compound & symmetry & case & method & result \\
\hline
trigonal Al$_2$As$_3$Ga & P3m1, No. 156 & -1.2% (0001) biaxial strain & PBEsol & lowest optical-branch frequency at the BZ center (negative for an imaginary mode) 56.98 cm⁻¹ \\
cubic Fe$_4$MgNiO$_8$ & F-43m, No. 216 & - & PET-OMat-S (machine-learned potential) & lowest optical-branch frequency at the BZ center (negative for an imaginary mode) 190.7 cm⁻¹ \\
cubic AgBa$_2$Sb & Fm-3m, No. 225 & -1% (110) biaxial strain & PBE+D3(BJ) & lowest optical-branch frequency at the BZ center (negative for an imaginary mode) 59.98 cm⁻¹ \\
Cu2O & Pn-3m & +0.8% biaxial strain in the (001) plane & CHGNet 0.3.0 (machine-learned potential) & lowest optical-branch frequency at the BZ center (negative for an imaginary mode) 57.05 cm⁻¹ \\
orthorhombic AlAsPSc & Pmm2, No. 25 & - & PBE & lowest optical-branch frequency at the BZ center (negative for an imaginary mode) 87.92 cm⁻¹ \\
cubic ordered Ba$_{0.5}$Sr$_{0.5}$TiO$_3$ & Fm-3m, No. 225 & uniaxially strained by -3% along [111] & rigid-ion Morse (force field) & lowest optical-branch frequency at the BZ center (negative for an imaginary mode) 128.9 cm⁻¹ \\
rhombohedral InO$_4$ScZn & R3m, No. 160 & - & PBEsol & lowest optical-branch frequency at the BZ center (negative for an imaginary mode) 79.27 cm⁻¹; orientationally averaged electronic relative permittivity ε$_r$,∞ 4.652; static refractive index n(0) averaged over directions 2.157 \\
rhombohedral GaLaO$_3$ & - & +1.2% (0001) biaxial strain & PET-MAD-S 1.6+D3(BJ) (machine-learned potential) & lowest optical-branch frequency at the BZ center (negative for an imaginary mode) 13.19 cm⁻¹ \\